Computed values

KAg2OsCl8 [P-1]; r2SCAN+rVV10 shifted to the HSE06 gap; refractive index at long wavelengths: 3.00; electronic permittivity: 8.98; refractive index at 589 nm: 1.78; birefringence at long wavelengths: 0.795; birefringence at 589 nm: 0.741; onset of direct absorption at 1 per μm: 0.64 eV
CrUI6 [C2/m]; r2SCAN+U+rVV10 shifted to the HSE06 gap; refractive index at long wavelengths: 2.29; electronic permittivity: 5.23; refractive index at 589 nm: 2.02; birefringence at long wavelengths: 0.518; birefringence at 589 nm: 0.886; onset of direct absorption at 1 per μm: 1.60 eV
Na3MoH8 [I-42m]; r2SCAN shifted to the HSE06 gap; refractive index at long wavelengths: 1.82; electronic permittivity: 3.33; refractive index at 589 nm: 1.88; birefringence at long wavelengths: 0.014; birefringence at 589 nm: 0.007; Abbe number: 18
MgCO3·3H2O nesquehonite; r2SCAN+rVV10 shifted to the HSE06 gap; refractive index at long wavelengths: 1.50; electronic permittivity: 2.24; refractive index at 589 nm: 1.51; birefringence at long wavelengths: 0.113; birefringence at 589 nm: 0.117; Abbe number: 79; vs measured: refractive index = 1.501 (nesquehonite, at 589 nm, single listed value)